Calculated properties

LiZn4Sb3 (space group R-3m) by PBE → crystallographic density Dx 5.58 g cm⁻³, E_compound − E_competing phases 52 meV atom⁻¹, energy of cohesion 1.87 eV/atom, electronic density of states at the Fermi level N(EF) 0.16 per eV per atom
orthorhombic AgCoF3 (space group Pnma, No. 62) by r²SCAN+U → crystallographic density Dx 5.91 g cm⁻³
MnSiO3 clinopyroxene, double counting: following, kelvin: 600 by PBEsol+DMFT at 600 K, paramagnetic → PM-phase electronic gap within DMFT 4.6 eV, largest dynamically screened local magnetic moment along a single axis in the paramagnetic phase (DMFT) 4.9 μ_B, largest DMFT instantaneous on-site magnetic moment (z component) 4.88 μ_B
orthorhombic Sr2CrO3 (space group Immm, No. 71) by r²SCAN+U+rVV10 → volume 14.7 Å³ per atom